compound & case & method & remark & result \\
\hline
hydroxylated (1̄11) surface of monoclinic ZrO₂, with 4.5 bridging OH groups per nm² & reaction O-[C3H9Si]* + MoO2Cl2 → O-MoO2Cl* + [C3H9Si]Cl at a full inhibitor layer of (dimethylamino)trimethylsilane (bound by SiMe3(NMe2) + H* → SiC3H9* + C2H7N; 3.0 per nm²), surface cell area 1.33 nm², p = 10 Pa & transition-state theory on rev-vdW-DF2//r2SCAN+rVV10 & not checked against measurements; from a constrained structure, not a true saddle; the top may be a constrained point on the way into the layer; with estimated vibrations & log10 of the net rate per site in s⁻¹, ignoring competing reactions (250 °C) -11.2; log10 of the net rate per site in s⁻¹, ignoring competing reactions (400 °C) -9.1; log10 of the net rate per site in s⁻¹, ignoring competing reactions (550 °C) -7.8 \\
clean tungsten (110) surface & reaction Mo(PhEt)2 → C16H19Mo* + H* (by C-H scission; Mo(PhEt)2 = bis(ethylbenzene)molybdenum) at a full inhibitor layer of butanethiol (bound by BuSH → C4H9S* + ½ H2; 6.1 per nm²), less one molecule per cell,, surface cell area 1.48 nm², p = 10 Pa & transition-state theory on rev-vdW-DF2//r2SCAN+rVV10 & not checked against measurements; a structure isn't fully relaxed; an unconfirmed saddle; assumes that the H is carried off; the reference layer relaxed to a lower form; with estimated vibrations & log10 of the net rate per site in s⁻¹, ignoring competing reactions (150 °C) -15.5; log10 of the net rate per site in s⁻¹, ignoring competing reactions (250 °C) -13.1; log10 of the net rate per site in s⁻¹, ignoring competing reactions (350 °C) -11.5 \\
clean rhodium (111) surface & HfCl4 adsorbed on a full inhibitor layer of aniline (bound by aniline → C6H6N* + ½ H2; 3.0 per nm²), surface cell area 0.99 nm², p = 10 Pa & transition-state theory on optB88-vdW//r2SCAN+rVV10 & not checked against measurements; its electronic state is in doubt; r2SCAN+rVV10's magnetism here may be an artefact; with estimated vibrations & log10 of the equilibrium fractional coverage by the intact molecule, ignoring reactions (250 °C) -2.0 \\
amorphous SiO2 with 4.1 OH per nm² & reaction O-H* + Ta(NtBu)(NMe2)3 → O-Ta(NtBu)(NMe2)2* + HNMe2 (Ta(NtBu)(NMe2)3 = (tert-butylimido)tris(dimethylamido)tantalum) at a full inhibitor layer of (dimethylamino)trimethylsilane (bound by SiMe3(NMe2) + H* → SiC3H9* + C2H7N; 2.8 per nm²), less one molecule per cell,, 1.45 nm² cell, gas at 10 Pa & transition-state theory on ωB97M-V//r2SCAN+rVV10 & not checked against measurements; includes a rearrangement of the surface; one patch of a glass that a learned potential made; the slab has a lower form; with estimated vibrations & log10 of the reverse rate constant in s⁻¹ (250 °C) 4.3; log10 of the reaction probability per collision (250 °C) -0.5 \\
OH-terminated monoclinic HfO₂(1̄11) (2.3 terminal and 2.3 bridging OH nm⁻²) & reaction O-H* + RuCp2 → O-Ru(C5H5)* + CpH (RuCp2 = bis(cyclopentadienyl)ruthenium), 1.31 nm² supercell & HSE06-D3(BJ)//r2SCAN+rVV10 & not checked against measurements; the reference surface relaxed to a lower form & reaction energy (from the separated reactants to the adsorbed products) 0.63 eV; reaction energy (from the separated reactants to the separated products) 2.14 eV; reaction energy (from the separated reactants to the separated products, with the surface annealed) 0.75 eV; desorption energy of the gaseous product 1.51 eV \\
clean ruthenium (0001) surface & (2,4-dimethylpentadienyl)(ethylcyclopentadienyl)ruthenium adsorbed on a full inhibitor layer of ethanol (bound by EtOH → C2H5O* + ½ H2; 5.7 per nm²), 1.57 nm² supercell & rev-vdW-DF2//r2SCAN+rVV10 & not checked against measurements & molecular adsorption energy (negative if bound) -0.53 eV \\
bare TiN(100) & W(CO)6 adsorbed on a full inhibitor layer of aniline (bound by aniline → C6H6N* + ½ H2; 4.5 per nm²), 1.78 nm² cell & r2SCAN+rVV10 & not checked against measurements; its electronic state is in doubt & molecular adsorption energy (negative if bound) -0.32 eV \\
Cu2O(100) with 5.6 bridging OH per nm² (a model of copper's native oxide), carrying the product of O-H* + Ru(EtCp)(NC4H4) → O-Ru(EtCp)* + pyrrole & reaction Ru(EtCp)* + H2 → RuH(EtCp)* + H* (with that H on an atom that held the fragment), 1.43 nm² cell & r2SCAN+rVV10 & the precursor's own reaction is doubtful & H-O distance at the transition state (a bond that the reaction forms) 1.24 Å; Ru-H distance at the transition state (a bond that the reaction forms) 1.77 Å; H-H distance at the transition state (a bond that the reaction breaks) 1.07 Å; lower bound on the transition state's imaginary frequency 1192 cm-1 \\
amorphous Al2O3 with 7.2 OH per nm² & reaction O-[C5H10F3Si]* + MoCl5 → O-MoCl4* + [C5H10F3Si]Cl at a full inhibitor layer of (dimethylamino)dimethyl(3,3,3-trifluoropropyl)silane (bound by SiMe2(C2H4CF3)(NMe2) + H* → SiC5H10F3* + C2H7N; 1.8 per nm²), 1.11 nm² cell & HSE06-D3(BJ)//r2SCAN+rVV10 & not checked against measurements; one patch of a glass that a learned potential made; other bonds change too; the slab has a lower form & reaction energy (from the separated reactants to the adsorbed products) -1.19 eV; reaction energy (from the separated reactants to the separated products) -1.28 eV \\
Si(100)-(2×1) surface with one NH₂ and one H per dimer and all NH₂ groups aligned on one side of the row & reaction N-H* + Hf(MeCp)2Me(OMe) → N-Hf(MeCp)2Me* + MeOH (Hf(MeCp)2Me(OMe) = methoxo(methyl)bis(methylcyclopentadienyl)hafnium), 1.18 nm² supercell & r2SCAN+rVV10 & this method missed its lab check on barriers; a lower path may exist; crowded by its periodic images & activation barrier (from the adsorbed state) 1.14 eV \\
amorphous Si₃N₄ with 4.3 NH₂ and 4.3 NH per 100 Å² of surface & reaction C8H18O3P* + H2O → OctPO3H2 + OH* at a full inhibitor layer of octylphosphonic acid (bound by OctPO3H2 + NH2* → PC8H18O3* + NH3; 4.3 per nm²), surface cell area 1.16 nm², p = 10 Pa & transition-state theory on r2SCAN+rVV10 & this method missed its lab check on layers' densities and losses; its edge-sharing tetrahedra may be unusually reactive; one patch of a glass that a learned potential made; the slab has a lower form & Arrhenius activation energy of the reaction from the adsorbed state (250 °C) 1.18 eV; log10 of the prefactor of the reaction from the adsorbed state in s⁻¹ (250 °C) 13.3; log10 of the rate constant of the reaction from the adsorbed state in s⁻¹ (250 °C) 1.9; log10 of the reverse rate constant in s⁻¹ (250 °C) 3.4; Arrhenius activation energy of desorption of the gaseous product (250 °C) 1.93 eV; log10 of the prefactor of desorption of the gaseous product in s⁻¹ (250 °C) 21.9 \\
clean cobalt (0001) surface & bis(ethylcyclopentadienyl)ruthenium adsorbed on a full inhibitor layer of butanal (bound by butanal → C4H7O* + ½ H2; 6.1 per nm²), less one molecule per cell,, surface cell area 1.47 nm², p = 10 Pa & transition-state theory on rev-vdW-DF2//r2SCAN+rVV10 & not checked against measurements; the reference layer relaxed to a lower form; with estimated vibrations & log10 of the equilibrium fractional coverage by the intact molecule, ignoring reactions (250 °C) -10.7 \\
bare TaN(100), cubic phase, distorted & reaction Hf(NMe2)4 → C8H23HfN4* + H* (by C-H scission, on the surface's metal atoms; Hf(NMe2)4 = tetrakis(dimethylamido)hafnium), 1.54 nm² supercell & optB88-vdW//r2SCAN+rVV10 & r2SCAN+rVV10 missed its lab check on barriers; a structure isn't fully relaxed; includes a rearrangement of the surface; its electronic state is in doubt; the ideal slab's distortion is peculiar to this cell & activation barrier (from the adsorbed state) 0.79 eV \\
bare Mo(110) & (cyclopentadienyl)indium adsorbed on a full inhibitor layer of aniline (bound by aniline → C6H6N* + ½ H2; 2.6 per nm²), 1.54 nm² cell, gas at 10 Pa & transition-state theory on r2SCAN+rVV10 & not checked against measurements; with estimated vibrations & log10 of the equilibrium fractional coverage by the intact molecule, ignoring reactions (250 °C) -7.5 \\
model native oxide of W: a-WO₃, 4.1 OH nm⁻² & reaction O-H* + Si(nPr)(OMe)3 → O-Si(nPr)(OMe)2* + MeOH (Si(nPr)(OMe)3 = trimethoxy(propyl)silane), 1.46 nm² supercell & ωB97M-V//r2SCAN+rVV10 & r2SCAN+rVV10 missed its lab check on barriers; a higher saddle may lie on the way; an approximate top, which may be no true saddle; one patch of a glass that a learned potential made & activation barrier (from the adsorbed state) 0.69 eV; transition-state energy (relative to the separated reactants) -0.57 eV \\
amorphous MoO3 with 4.1 OH per nm² (a model of molybdenum's native oxide) & reaction O-H* + Ru(EtCp)(NC4H4) → O-Ru(NC4H4)* + EtCpH (Ru(EtCp)(NC4H4) = (ethylcyclopentadienyl)(pyrrolyl)ruthenium), 1.46 nm² cell, gas at 10 Pa & transition-state theory on r2SCAN+rVV10 & this method missed its lab check on sticking probabilities; one patch of a glass that a learned potential made & log10 of the net rate per site in s⁻¹, ignoring competing reactions (150 °C) -6.1; log10 of the net rate per site in s⁻¹, ignoring competing reactions (250 °C) -3.1; log10 of the net rate per site in s⁻¹, ignoring competing reactions (350 °C) -2.7; log10 of the net rate per site in s⁻¹, ignoring competing reactions (450 °C) -2.5 \\
w-CoO(0001) with a bridging OH density of 5.7 × 10¹⁴ cm⁻² (Co native oxide model) & reaction MoCl5 → MoCl4* + Cl* at a full inhibitor layer of butanethiol (bound by BuSH + OH* → C4H9S* + H2O; 5.7 per nm²), surface cell area 1.40 nm², p = 10 Pa & transition-state theory on HSE06-D3(BJ)//r2SCAN+rVV10 & not checked against measurements; a higher saddle may lie on the way; a surface atom is drawn up, over an unknown barrier; from a constrained structure, not a true saddle; its electronic state is in doubt; the inhibitors move aside, over an unknown barrier; the top is only an upper limit; the top may be a constrained point on the way into the layer; with estimated vibrations & log10 of the rate constant of the reaction from the adsorbed state in s⁻¹ (400 °C) -3.5; log10 of the forward rate per site in s⁻¹, ignoring the reverse reaction (400 °C) -14.7 \\
amorphous InGaZnO₄ surface with an OH density of 6.9 nm⁻² & reaction [C6H5N]H* + Ru(EtCp)2 → [C6H5N]Ru(EtCp)* + EtCpH (Ru(EtCp)2 = bis(ethylcyclopentadienyl)ruthenium) at a full inhibitor layer of aniline (bound by aniline + OH* → C6H6N* + H2O; 4.3 per nm²), less one molecule per cell,, 1.16 nm² supercell & r2SCAN+rVV10 & not checked against measurements; a higher saddle may lie on the way; one patch of a glass that a learned potential made; the slab has a lower form & transition-state energy (relative to the separated reactants) 3.40 eV \\
amorphous RuO₂ film on Ru(0001) bearing 3.8 OH/nm² (model of the native oxide on Ru) & reaction O-H* + Mo(NtBu)2(NMe2)2 → O-Mo(NtBu)2(NMe2)* + HNMe2 (Mo(NtBu)2(NMe2)2 = bis(tert-butylimido)bis(dimethylamido)molybdenum), surface cell area 1.57 nm², p = 10 Pa & transition-state theory on r2SCAN+rVV10 & this method missed its lab check on sticking probabilities; a lower path may exist; includes a change of the surface's moments; one patch of a glass that a learned potential made & log10 of the net rate per site in s⁻¹, ignoring competing reactions (150 °C) 4.0; log10 of the net rate per site in s⁻¹, ignoring competing reactions (250 °C) 4.1; log10 of the net rate per site in s⁻¹, ignoring competing reactions (350 °C) 4.1; log10 of the net rate per site in s⁻¹, ignoring competing reactions (450 °C) 4.0 \\
H-capped germanium (100)-(2×1) surface, one H on each atom of the dimers & reaction Ge-H* + MoO2Cl2 → Ge-MoO2Cl* + HCl, 1.28 nm² supercell & HSE06-D3(BJ)//r2SCAN+rVV10 with a ωB97M-V cluster correction & r2SCAN+rVV10 missed its lab check on barriers & transition-state energy (relative to the separated reactants) 0.67 eV \\
OH-terminated hexagonal La₂O₃(0001) at a coverage of 10.0 OH nm⁻² & reaction O-H* + RuO4 → O-RuO3(OH)*, 1.20 nm² supercell & HSE06-D3(BJ)//r2SCAN+rVV10 & r2SCAN+rVV10 missed its lab check on barriers; an electron probably moves on adsorption; its electronic state is in doubt; the slab has a lower form; the surface has many forms, and lower ones may exist & activation barrier (from the adsorbed state) 0.75 eV \\
Si₀.₅Ge₀.₅(100) with Si-OH and Ge-H on every dimer, zigzagging between the two sides of the row & reaction O-H* + MoO2Cl2 → O-MoO2Cl* + HCl, 1.22 nm² supercell & rev-vdW-DF2//r2SCAN+rVV10 & r2SCAN+rVV10 missed its lab check on barriers; a lower, reacted state exists; one random arrangement of the alloy & activation barrier (from the adsorbed state) 0.58 eV \\
clean copper (111) surface & tricarbonyl(trimethylenemethane)ruthenium adsorbed on a full inhibitor layer of imidazole (bound by imidazole → C3H3N2* + ½ H2; 6.1 per nm²), less one molecule per cell,, 1.48 nm² supercell & optB88-vdW//r2SCAN+rVV10 & not checked against measurements & molecular adsorption energy (negative if bound) -0.72 eV \\